DFT results

With r²SCAN, we obtain for Sc8As4S3 (No. 12) a Drude plasma frequency calculated with r2SCAN of 2.95 eV, a r2SCAN resistivity of a square wire of width 8 nm at 300 K of 66.6 μΩ·cm, a resistivity due to phonon scattering at 77 K, calculated with Ziman's formula of 4.98 μΩ·cm, a Drude relaxation time at 300 K (r2SCAN) of 12.5 fs, a r2SCAN phonon-limited TCR at 300 K of 0.384 % per K and a resistivity anisotropy ρ_max/ρ_min (r2SCAN) of 1.10.
Calculations on Ir2DySi2 (No. 129) with r²SCAN yield a Drude plasma frequency calculated with r2SCAN of 4.19 eV, a r2SCAN resistivity of a square wire of width 8 nm at 300 K of 43.1 μΩ·cm, a Ziman resistivity ρ_e-ph at T = 77 K (r²SCAN) of 7.61 μΩ·cm, a Drude relaxation time at 300 K (r2SCAN) of 6.7 fs, a r2SCAN phonon-limited TCR at 300 K of 0.362 % per K and a resistivity anisotropy ρ_max/ρ_min (r2SCAN) of 3.76.
With r²SCAN, we obtain for Li6In3Sn (P21/m) a Drude plasma frequency calculated with r2SCAN of 4.04 eV, a r2SCAN resistivity of a square wire of width 8 nm at 300 K of 42.4 μΩ·cm, a resistivity due to phonon scattering at 77 K, calculated with Ziman's formula of 5.89 μΩ·cm, a Drude relaxation time at 300 K (r2SCAN) of 8.9 fs, a r2SCAN phonon-limited TCR at 300 K of 0.364 % per K and a resistivity anisotropy ρ_max/ρ_min (r2SCAN) of 1.93.
Calculations on Sc2Pt (Pnma) with the bands' velocities (r2SCAN, with PBEsol's spin-orbit correction) yield a Drude plasma frequency calculated with r2SCAN of 1.80 eV.
With the bands' velocities (r2SCAN, with PBEsol's spin-orbit correction), we obtain for ReAl (P4/nmm) a Drude plasma frequency calculated with r2SCAN of 1.94 eV.
With r²SCAN, we obtain for SmRh (Pm-3m) a Drude plasma frequency calculated with r2SCAN of 4.04 eV, a r2SCAN resistivity of a square wire of width 8 nm at 300 K of 31.7 μΩ·cm, a resistivity due to phonon scattering at 77 K, calculated with Ziman's formula of 3.17 μΩ·cm, a Drude relaxation time at 300 K (r2SCAN) of 20.4 fs, a r2SCAN phonon-limited TCR at 300 K of 0.342 % per K and a resistivity anisotropy ρ_max/ρ_min (r2SCAN) of 1.00.
Calculations on In8PtCa2 (No. 123) with r²SCAN yield a Drude plasma frequency calculated with r2SCAN of 5.18 eV, a r2SCAN resistivity of a square wire of width 8 nm at 300 K of 33.5 μΩ·cm, a Ziman resistivity ρ_e-ph at T = 77 K (r²SCAN) of 4.55 μΩ·cm, a Drude relaxation time at 300 K (r2SCAN) of 8.6 fs, a r2SCAN phonon-limited TCR at 300 K of 0.343 % per K and a resistivity anisotropy ρ_max/ρ_min (r2SCAN) of 1.63.
Calculations on Cu2TlTe2 (No. 139) with the bands' velocities (r2SCAN, with PBEsol's spin-orbit correction) yield a Drude plasma frequency calculated with r2SCAN of 3.24 eV.